{"formula": "Cd4Zn2S5Te", "sg": "Cm", "case": "neutral Cd-site vacancy (site 1 of 4), 24 atoms/cell", "xc": "r²SCAN+D3(BJ)-ATM", "remark": "doubtful: the moment doesn't fit the electron count, so bands are partly filled on this k-mesh", "total magnetization of the cell [μB]": 1, "highest spin moment of any atom [μB]": 0.217}
{"formula": "zinc monoxide", "sg": "F-43m", "case": "Cd at the Zn position, 1-in-16 replacement", "xc": "HSE", "remark": "doubtful: it includes the strain energy of another functional's geometry", "substitution energy [eV]": 1.23}
{"formula": "PuPt5", "sg": "Cm", "case": "Fe substituting for Pt (site 3 of 3), 1 in 30", "xc": "PET-OMat-S (machine-learned potential)", "substitution energy [eV]": 0.19}
{"formula": "Sc4Li2Al3Ga intermetallic", "sg": "Amm2", "xc": "GGA-PBEsol", "D(E) averaged from about 0.4 eV below to about 0.4 eV above EF [states/eV per atom]": 0.752, "maximum zone-centre phonon frequency ω_max of the modelled cell [cm-1]": 443.9, "mixing energy relative to Sc2LiGa2 and Sc2LiAl2 in the P4/mbm structure [meV atom⁻¹]": 0.913}
{"formula": "titanium tungsten silicide TiWSi", "sg": "Pnma", "case": "(100)-oriented surface, t_film = 10.0 Å", "xc": "vdW-DF-cx", "D(E) averaged from about 0.2 eV below to about 0.2 eV above EF [states/eV per atom]": 0.719}
{"formula": "Sc6PAs5", "sg": "C2/m", "case": "(010)-oriented surface, t_film = 11.4 Å", "xc": "HSE", "remark": "doubtful: it includes the strain energy of another functional's geometry", "γ_surf [J/m^2]": 1.44}
{"formula": "Ti8Si2C3N3", "sg": "P-3m1", "xc": "DFT-LDA", "D(E) averaged from about 0.4 eV below to about 0.4 eV above EF [states/eV per atom]": 0.321}
{"formula": "TaWN", "sg": "P31m", "case": "(10-10) surface, 4.5 Å film", "xc": "GGA-PBEsol", "D(E) averaged from about 0.2 eV below to about 0.2 eV above EF [states/eV per atom]": 1.028}
{"formula": "titanium chromium nitride Ti4CrN5", "sg": "I4/mmm", "case": "(110)-oriented surface, t_film = 8.4 Å", "xc": "r²SCAN", "remark": "not the ground state", "D(E) averaged from about 0.2 eV below to about 0.2 eV above EF [states/eV per atom]": 0.341, "spin polarization P close to the Fermi level [%]": -19.23, "highest spin moment of any atom [μB]": 3.043}
{"formula": "silver bismuth selenide Ag3BiSe4", "sg": "I-42m", "case": "Mg at the Ag position (site 1 of 2), 1-in-12 replacement", "xc": "optPBE-vdW", "remark": "doubtful: it includes the strain energy of another functional's geometry", "substitution energy [eV]": -2.50}
{"formula": "Sr2AgCuAs2", "sg": "P-6m2", "case": "neutral Ag-on-Cu antisite, 24-atom cell", "xc": "r²SCAN", "mean outward displacement of first-shell atoms from the defect site [Å]": 0.102, "maximum host-atom displacement [Å]": 0.102}
{"formula": "TiMo8 intermetallic", "sg": "I4/mmm", "case": "(110)-oriented surface, t_film = 13.3 Å", "xc": "r²SCAN", "avg. NN distance rNN [Å]": 2.675, "vertical distance between the film's topmost and bottommost nuclei [Å]": 11.05, "shortest nearest-neighbor distance [Å]": 2.636}
{"formula": "SrBe2PAs", "sg": "I4mm", "xc": "DFT-LDA", "electron effective mass m* [m_0]": 0.68}
{"formula": "RhPdZnGa intermetallic", "sg": "P4mm", "xc": "GGA-PBEsol", "D(E) averaged from about 0.4 eV below to about 0.4 eV above EF [states/eV per atom]": 0.341}
{"formula": "Hf3VN", "sg": "Cmcm", "xc": "BEEF-vdW", "D(E) averaged from about 0.4 eV below to about 0.4 eV above EF [states/eV per atom]": 1.059}
{"formula": "Zn3Cd2S3Se2", "sg": "Immm", "xc": "MACE-MPA-0 (machine-learned potential)", "enthalpy of formation [eV/atom]": -0.45}
{"formula": "sodium hexafluorostannate(IV)", "sg": "P-31m", "case": "Pb at the Na position, 1-in-6 replacement", "xc": "SevenNet-0 (machine-learned potential)", "substitution energy [eV]": 2.40}
{"formula": "ZrSn2S5Se", "sg": "Cm", "case": "two-dimensional (2D) nanosheet, 2 ML", "xc": "rVV10", "EA [eV]": 5.88}
{"formula": "zinc-blende cadmium(II) telluride", "sg": "F-43m", "expt.": "a = 6.477 Å (sphalerite, 298 K)", "xc": "GGA-PBEsol", "unit cell dimension a [Å]": 6.488}
{"formula": "Cd4ZnSSe4", "sg": "R3m", "case": "(11-20)-oriented surface, t_film = 8.4 Å", "xc": "mBEEF", "remark": "doubtful: it includes the strain energy of another functional's geometry", "γ_surf [J/m^2]": 0.29}
{"formula": "cesium octahydridotriborate", "sg": "Cmcm", "case": "neutral H interstitial, 72-site supercell, all Δμ = 0 relative to the elemental phases", "xc": "WC", "remark": "doubtful: it includes the strain energy of another functional's geometry", "formation enthalpy [eV]": 2.20}
{"formula": "copper bismuth oxide CuBi3O6", "sg": "P2/m", "xc": "HSEsol", "electron effective mass m* [m_0]": 1.27}
{"formula": "distrontium copper trioxide", "sg": "Immm", "case": "Pd at the Cu position, 1-in-5 replacement", "xc": "BEEF-vdW", "remark": "doubtful: it includes the strain energy of another functional's geometry", "substitution energy [eV]": 0.08}
{"formula": "calcium iridium indium germanide Ca3IrIn3Ge2", "sg": "P31m", "xc": "HSE", "D(E) averaged from about 0.4 eV below to about 0.4 eV above EF [states/eV per atom]": 0.431}
{"formula": "cubic rhenium(VI) oxide", "sg": "Pm-3m", "case": "S at the O position, 1-in-24 replacement", "xc": "r²SCAN", "remark": "doubtful", "substitution energy [eV]": 3.82}
{"formula": "Ca4H7F", "sg": "P-43m", "xc": "GGA-PBEsol", "bulk elastic modulus [GPa]": 51}
{"formula": "LaRh3Ga2 intermetallic", "sg": "P6/mmm", "case": "neutral La-site vacancy, 36-site supercell, all Δμ = 0 relative to the elemental phases", "xc": "HSE", "remark": "doubtful: it includes the strain energy of another functional's geometry", "formation enthalpy [eV]": 3.97}
{"formula": "Ga4NP2As", "sg": "P-4m2", "case": "neutral Ga-on-As antisite, 32-atom cell, from the pure elements", "xc": "r²SCAN", "formation enthalpy [eV]": 1.86}
{"formula": "CdGa2GeN4", "sg": "I-42m", "xc": "BLYP+D3", "electron effective mass m* [m_0]": 0.11}
{"formula": "VW intermetallic", "sg": "Pm-3m", "case": "neutral W-site vacancy, 32 atoms/cell", "xc": "r²SCAN", "mean outward displacement of first-shell atoms from the defect site [Å]": -0.056, "maximum host-atom displacement [Å]": 0.056}
{"formula": "LaCu2Bi2S2O4", "sg": "C2/m", "case": "B substituting for S, 1 in 8", "xc": "HSE06+D3(BJ)", "D(E) averaged from about 0.4 eV below to about 0.4 eV above EF [states/eV per atom]": 0.131}
{"formula": "strontium copper aluminum germanide Sr2Cu4AlGe3", "sg": "C222", "case": "Pd at the Cu position (site 3 of 3), 1-in-12 replacement", "xc": "HSE12", "D(E) averaged from about 0.4 eV below to about 0.4 eV above EF [states/eV per atom]": 0.329}